Calculated properties

When the reaction Cu(Me-amd)* → Cu* + Me-amd* on Al-terminated θ-CuAl2(001) precovered with 6.8 CH3 per nm² (1.46 nm² cell, Me-amd: N,N'-dimethylacetamidinate) is calculated with harmonic transition-state theory on rev-vdW-DF2 (remark: this method missed its lab check on clean surfaces' barriers; the saddle has no imaginary mode on a rigid slab; the surface itself rearranges; the layer rearranges into a higher form than its reference, and a lower one may exist; may be too fast, as any rise to the separated fragments isn't counted), the log10 of the reactive sticking coefficient at 300 °C, neglecting site blocking by the layer is 0.0.
When the etch step H2O2(g) → H2O (near the surface, with no covalent bond to it) + O (on the site's own Si and its neighbour Si), with the surface's Si-Si (the named bond) parted (the first reaction of H2O2 near the Si-Si chain bond of (*Si)(*SiH)2SiF) on hydrogen-terminated silicon (110) with one Si-H bond per top-layer atom (computational cell spanning 1.25 nm² in the surface plane) is calculated with HSE06-D3(BJ)//r²SCAN+rVV10 (remark: its k-points omit Γ, so the gap may be too wide), the calculated E$_{g}$ of the thin slab before reaction, surface states included is 2.51 eV, the E$_{HOMO}$ (slab, before reaction, vs. vacuum) is -5.70 eV, the lowest unoccupied orbital energy of the initial slab on the absolute vacuum scale is -3.18 eV, the calculated band gap of the thin slab at the transition state, including surface states is 1.19 eV and the calculated electronic band gap of the product-adsorbed thin slab, with surface states included is 2.48 eV.
When one added water molecule, intact or split into two hydroxyls, in amorphous In-Zn oxide (In:Zn = 1:3) (at a site beside a void where it rests at charge 0 as two hydroxyls, with O bonded to Zn at 2.00 Å, In at 2.14 Å, Zn at 2.15 Å, and O bonded to Zn at 1.94 Å, Zn at 2.02 Å, Zn at 2.10 Å) is calculated with HSE06 (remark: a learned potential made the glass; not checked against measurements, and a related check on crystals missed; one site in one model; includes a lasting rearrangement of the glass), the total energy of the two-hydroxyl configuration minus that of the molecular configuration is -0.45 eV.
We ran rev-vdW-DF2 on the reaction Ru(Me-amd)2(CO)2(g) + AlH(CH3)2(g) → RuAl(s) + 3 C2H4(g) + 4 HCN(g) + 2 CO(g) + 9/2 H2(g) (Me-amd: N,N'-dimethylacetamidinate) (remark: this method missed its lab check, putting depositions too far uphill) and found that its reaction energy from total electronic energies is 9.21 eV, its free energy change of the reaction at 200 °C, 1 bar of each gas is 0.36 eV, its free energy change of the reaction at 300 °C, 1 bar of each gas is -1.20 eV and its free energy change of the reaction at 400 °C, 1 bar of each gas is -2.75 eV.
We ran rev-vdW-DF2 on the band of the twist of NH2 bonded to two Rh (2 modes per cell) at the reacting site after the step N2H4 → NH2* + NH2* (N2H4 dissociates at its N-N bond) on bare Rh(111) surface (cell covering 1.0 square nanometres) (remark: not checked against measurements; the product may have lower forms) and found that its IR intensity per cell with the field normal to the surface is 0.0 km/mol.
When a surface Zn atom (bonded to 4 O; 1.3 Å below the adsorbate-free surface's top heavy atom; one of 2 alike) beside intact adsorbed BF3 on hydroxylated wurtzite ZnO(0001) surface with 5.6 OH per nm² in bridge sites (adsorption density 0.92 nm⁻²) is calculated with PBEsol ΔSCF on r²SCAN+rVV10 geometries (remark: its lab check passed, but had no case like this; the slab has an unscreened polarization field; the slab's own field lowers the top's lines by roughly 0.2 eV against the substrate's; its calibration, in a metal, may not carry over; a bond of the surface opens), the binding energy E$_{b}$ of the zinc 2p3/2 level with respect to the vacuum level of the surface without adsorbates (calibrated to one measured line) is 1024.40 eV.
We ran ωB97M-V/SMD//B3LYP-D4 on Si–O bond cleavage in water of the SiON model cluster Si(NH$_{2}$)$_{2}$(OH)–OSiH$_{3}$ by F⁻ accompanied by NH$_{4}$⁺ (3 more waters included explicitly, 1 mol dm⁻³ etchant with its components already associated, proceeds associatively) (remark: this method missed its lab check; the change with temperature is unreliable; probably overstates the barrier, as another protonated group would leave first) and found that its Δ‡G at 80 °C (greatest increase from the reactants or any preceding local minimum, counting those off the path) is 72.6 kJ/mol and its log10 of the reaction rate per bond in 1/s from the Eyring equation at 80 °C with the preassociated etchant complex at 1 M is 2.1.
We ran ωB97M-V//r²SCAN+rVV10 on the ligand transfer Cl* + CH3COOH → CH3COO* + HCl, which hands CH3COO to a top Cu atom (originally bonded to 3 Cl) on CuCl(110) surface (simulation cell with a 1.60 nm² cross-section parallel to the surface) (remark: r2SCAN+rVV10 missed its lab check on barriers; no saddle was found; the ligand ends on another atom; the product has a lower form; the whole slab distorted, so it may not be the real surface) and found that its activation barrier relative to the adsorbed state is 1.85 eV.
We ran r²SCAN-D4/SMD//B3LYP-D4 on the rupture of the Si–N linkage upon OH⁻ attack on Si(NH$_{2}$)$_{2}$(OH)–NHSiH$_{3}$ (a molecular model of silicon nitride) in aqueous media (6 extra explicit H2O, [etchant] = 1 M, associative pathway) (remark: this method missed its lab check; ωB97M-V's Si-N barriers are far below those from measured etch rates) and found that its Gibbs free energy of activation ΔG‡ at 25 °C for the greatest climb from the reactants or any previously reached minimum is 56.3 kJ/mol and its per-bond log10 TST rate (rate in s⁻¹) for 1 M etchant at T = 25 °C is 2.9.
We ran PBEsol on the band of the bend of OH bonded to Hf and La (mixed with the bend of OH bonded to three La; one mode per cell) at the reacting site after the step O-HfCl3* + H2O → O-HfCl2(OH)* + HCl (earlier: HfCl4 binds at O-H and loses Cl as HCl) on hydroxylated hexagonal La2O3(0001), with 10.0 OH per nm² (1.2 nm² cell) (remark: such values missed their lab check in r2SCAN+rVV10; one of several forms of this termination; the product may have lower forms; less sure, as it couples to atoms that were held) and found that its harmonic frequency is 629 cm^-1.
When an iron interstitial in α-aluminum(III) oxide (spin magnetic moments of 2 and 1 μB in charge states +4 and +3, respectively) is calculated with DD-r²SCAN (remark: an unsure charge correction; such values missed their lab check), the classical (Franck-Condon) emission energy for radiative electron capture at charge +4 is 8.12 eV and the vertical photoionisation energy for hole release from charge state +4 is 2.03 eV.
When interstitial argon (Ar$_\text{i}$) diffusion in ruthenia (RuO$_{2}$) (space group No. 136) is calculated with r²SCAN (remark: not checked against measurements; run without spin, though r2SCAN would give the crystal moments; the small cell strains the interstitial, raising its energy; reaching this path from the most stable site may cost more), the activation energy for migration along [001] neglecting zero-point energy is 0.70 eV and the migration energy E$_{m}$ along [001] including zero-point energy is 0.69 eV.
We ran optB88-vdW//rev-vdW-DF2 on the surface reaction Ni(CH$_{2}$CHCH$_{2}$)$_{2}$(a) → Ni(CH$_{2}$CHCH$_{2}$)(a) + CH$_{2}$CHCH$_{2}$(a) on NiSi(010) terminated by both Ni and Si atoms (cell with b < a < c) (remark: the same calculation in rev-vdW-DF2 missed its lab check) and found that its activation energy (E$_{a}$) relative to the adsorbed reactant state is 0.32 eV and its apparent activation barrier, referenced to the gas-phase reactant is -3.04 eV.
We ran PBEsol on r²SCAN geometries on one impact of a neutral 50 eV Ar atom on bare W(110) surface (polar angle of incidence 75°, impact parameters of 1.83 Å and 1.43 Å with respect to two first-layer W atoms, surface temperature 0 K, evaluated when the force on the projectile peaks) (remark: not checked against measurements; one trajectory, not a mean) and found that its PE vs. resting slab + distant projectile is 3.25 eV.
We ran HSE06 on a phosphorus atom occupying a carbon lattice site complexed with a chlorine atom occupying a carbon lattice site in 4H-carborundum (4H polytype, charge -1, spin 1/2, on the hexagonal site of C and the quasi-cubic site of C, about C1 symmetry, nucleus: Si with 3 C at 1.83 to 1.84 Å and 1 Cl at 2.38 Å, with the most spin) (remark: probably depends on the cell's size) and found that its Voronoi atomic spin population ρ is 0.272 electrons, its integrated s spin density inside the atomic PAW sphere is 0.009 electrons, its p-projected spin magnetization within the atom's PAW sphere is 0.109 electrons and its d-orbital spin population in the atom's PAW sphere is 0.015 electrons.
When Mo$_{5}$Si$_{3}$ deposition via 5 MoOCl$_{4}$(g) + 13 SiH$_{4}$(g) → Mo$_{5}$Si$_{3}$(s) + 5 SiCl$_{4}$(g) + 5 SiO(g) + 26 H$_{2}$(g) is calculated with CCSD(T) with measured sublimation enthalpies and rev-vdW-DF2's formation energy of the solid, the reaction enthalpy ΔH at T = 298 K is -17.82 eV.
We ran rev-vdW-DF2 on the band of the Si-O stretch of OH bonded to Si (mixed with the Si-O stretch of O bonded to Hf and Si; 2 modes per cell) at the reacting site after the step O-H* + O-Hf(C5H5)(NMe2)2* → (O)2Hf(C5H5)(NMe2)* + HNMe2 (earlier: HfCp(NMe2)3 binds at O-H and loses NMe2 as HNMe2) on a-SiO$_{2}$ (4.1 OH/nm²) (cell covering 1.5 square nanometres) (remark: not checked against measurements; one small patch, and a learned potential made the glass; the product may have lower forms) and found that its IR intensity per cell with the field normal to the surface is 3.1 km/mol.
When the reaction Mo(C6H6)2* → Mo(cyclo[CCHCHCHCHCH])(C6H6)* + H* on Si-terminated tetragonal MoSi2(112) precovered with 6.1 Cl per nm² (1.65 nm² of surface per periodic cell) is calculated with rev-vdW-DF2 (remark: this method missed its lab check on clean surfaces' barriers; the surface itself rearranges; the layer rearranges into a higher form than its reference, and a lower one may exist; the search may have missed a lower arrangement of the layer; may include a further rebuilding of the surface; any barrier to entering the layer is left out; only an estimate, as no saddle converged), the apparent activation barrier, referenced to the gas-phase reactant is 0.01 eV.
When a missing gallium atom complexed with an iron atom occupying a gallium lattice site in alpha-gallium mononitride (spin magnetic moments of 5 and 6 μB in charge states -1 and -2, respectively) is calculated with HISS (remark: may be a broken-symmetry spin state; the spin is unsure; such values missed their lab check), the structural relaxation energy of the q = -1 state from the atomic positions of the q = -2 state is 0.56 eV, the Huang–Rhys factor in charge state -1, starting from the geometry of charge state -2 is 11, the effective harmonic phonon energy of the q = -1 potential energy curve in the -1/-2 configuration coordinate diagram is 43 meV, the structural relaxation energy of the q = -2 state from the atomic positions of the q = -1 state is 0.58 eV, the Huang–Rhys factor in charge state -2, starting from the geometry of charge state -1 is 11 and the effective harmonic phonon energy of the q = -2 potential energy curve in the -1/-2 configuration coordinate diagram is 45 meV.
We ran DD-PBE0 on HSE06 geometries on an yttrium atom occupying an aluminum lattice site complexed with a boron atom occupying an aluminum lattice site in wurtzite aluminium nitride (charge -1, spin 1/2, about Cs symmetry, nucleus: N with 1 B at 1.59 Å and 3 Al at 1.91 to 1.92 Å, 1.59 Å from the atom with the most spin, mean of 2 alike) and found that its ¹⁴N isotropic hyperfine coupling constant is 13.9 MHz, its ¹⁴N dipolar HFCC A$_{dip}$ (A∥ = A$_{iso}$ + 2A_dip) is 1.91 MHz, its quadrupolar coupling constant C$_{Q}$ for nitrogen-14 is 1.44 MHz and its Voronoi atomic spin population ρ is 0.045 electrons.
We ran LC-ωPBE-D3(BJ)/SMD//B3LYP-D4 on the wet-etch step in which HF, together with HCl, breaks the Si-O bond of Si(OH)$_{2}$F-OH in water (3 more waters included explicitly, 1 mol dm⁻³ etchant with its components already associated, proceeds associatively) (remark: this method missed its lab check; in ωB97M-V/SMD it lies below a neighboring minimum, so is no barrier from that side) and found that its Gibbs free energy of the second transition state (H transfer) relative to the separated reactants at 25 °C is 23.2 kJ/mol.
We ran r²SCAN+rVV10//rev-vdW-DF2 on the reaction Co(tmeda)Cl2* → Co(tmeda)Cl* + Cl* on Si-terminated CoSi2(111) precovered with 16.1 Si per nm² (1.49 nm² cell, tmeda: tetramethylethylenediamine) (remark: the same calculation in rev-vdW-DF2 missed its lab check on clean surfaces' barriers; no saddle, as the path falls straight to the products; a reactant or product has no intact minimum) and found that its peak energy of the proposed reaction pathway with respect to the gaseous reactant is -1.96 eV.
When an oxygen atom occupying a tellurium lattice site in rhombohedral germanium(II) telluride is calculated with HSE06 (remark: this method missed its lab check on levels), the zero-phonon line for electron capture in charge state -2 is 0.38 eV and the d$_{FC}$ (electron capture, initial charge state -2) is 0.45 eV.
We ran r²SCAN on an O atom (bonded to 1 In, 1 Ga and 2 Zn; 2.64 Å from the defect) at an O vacancy (charge +2; the missing O was bonded to 1 In, 2 Ga and 1 Zn; nearest metals In at 2.0 Å, Ga at 2.3 Å, Zn at 2.4 Å, Ga at 2.4 Å and In at 2.7 Å) in amorphous phase of In-Ga-Zn-O with 1:3:2 cation stoichiometry (remark: such values missed their lab check; a learned potential made the glass; includes a lasting rearrangement of the glass) and found that its ¹⁷O C_Q is 2.71 MHz and its EFG asymmetry parameter η is 0.49.
When a Zn atom (bonded to 4 O; 3.87 Å from the defect) at interstitial H (charge -1; as H on metal; nearest metals In at 1.9 Å, In at 2.0 Å, In at 2.8 Å, Zn at 3.0 Å and In at 3.2 Å) in amorphous In-Zn-O with In:Zn = 5:1 is calculated with r²SCAN (remark: such values missed their lab check; a learned potential made the glass; usually not the lowest form at this charge; includes a lasting rearrangement of the glass), the C_Q (e²qQ/h) of ⁶⁷Zn is -25.3 MHz and the EFG asymmetry parameter η is 0.89.
We ran r²SCAN on PBEsol geometries on randomly distributed substitutional S on Cu sites in copper (Cu) (space group No. 225) (concentration of 5.8 per 100 host sites) and found that its DOS at E$_{F}$ is 0.27 states/(eV atom).
We ran r²SCAN on r²SCAN+rVV10 geometries on 2H-MoTe2 (P63/mmc) with N on 1% of the Te sites (2.6×10²⁰ cm⁻³) (bulk layered crystal, periodic array of neutral dopants, at the undoped r2SCAN+rVV10 lattice, no spin-orbit coupling) (remark: not checked against measurements; its carriers are neither clearly free nor bound) and found that its M$_{tot}$ per dopant is 0.90 μ_B, its local magnetic moment of N is 0.11 μ_B and its spin magnetic moment on the atoms coordinating N is -0.04 μ_B.
We ran rev-vdW-DF2 on a monolayer of SnS$_{2}$ atop a polar Al$_{2}$Se$_{3}$ monolayer isostructural with α-In$_{2}$Se$_{3}$ (1×1 SnS$_{2}$ overlayer on the sixfold side of a 1×1 polar layer strained to match it, polarization directed away from the overlayer) (remark: not checked against measurements) and found that its valence band maximum of SnS$_{2}$ relative to that of the polar layer is -0.427 eV, its valence-band maximum (VBM) energy of SnS$_{2}$ aligned to the vacuum beneath the polar layer is -5.054 eV, its E$_{CBM}$(SnS$_{2}$) − E$_{CBM}$(polar layer) is -0.459 eV and its conduction band edge E$_{c}$ of SnS$_{2}$ with respect to the vacuum level beneath the polar layer is -3.550 eV.
When one impact of a neutral 50 eV Ar atom on bare (100) face of Si$_{0.5}$Ge$_{0.5}$ reconstructed into a p(2×2) pattern of tilted dimers (incident at 55° from the normal, on a line that passes 0.66 Å from Si 3.0 Å below the top and 1.91 Å from Si 1.8 Å below the top, slab at 0 K) is calculated with r²SCAN molecular dynamics (remark: one trajectory, not a mean), the kinetic energy of the remaining atoms at the end of the simulation (608 fs) is 8.31 eV, the ΔE$_{pot}$(t$_{end}$ = 608 fs) is 16.75 eV and the energy dissipated by the damping representing the surrounding solid by the end of the 608 fs run is 20.97 eV.
We ran r²SCAN on HSE06 geometries on Fe on Ga's site next to Hf on Ga's site in beta-Ga2O3 (space group C2/m) (charge +1, spin 5/2, on the Ga site with 6 O at a mean 2.00 Å and the Ga site with 6 O at a mean 2.00 Å, about C1 symmetry, nucleus: O with 3 Ga at 1.87 to 2.10 Å and 1 Fe at 2.05 Å, 2.05 Å from the atom with the most spin) and found that its ¹⁷O quadrupole coupling constant is -2.49 MHz and its Voronoi atomic spin population ρ is 0.099 electrons.
We ran BEEF-vdW on rev-vdW-DF2 geometries on an ordered monolayer of the phosphonic acid C8H19O3P (R-PO(OH)2 → RPO3* + H2, R = octyl) on pristine Ag(111) (remark: not checked against measurements; a small difference, which magnifies errors) and found that its differential reaction energy per molecule from 3.47 to 3.97 molecules/nm² (negative = favorable) is 3.0 eV and its differential reaction energy per molecule from 3.97 to 4.63 molecules/nm² (negative = favorable) is 1.7 eV.
We ran B2GP-PLYP-D3(BJ)//ωB97X-D3(BJ) on the gas-phase dissociative electron attachment e⁻ + SbH2(NHtBu) → SbH2 + NHtBu⁻ (remark: not checked against measurements) and found that its thermodynamic threshold energy at 0 K is 1.62 eV.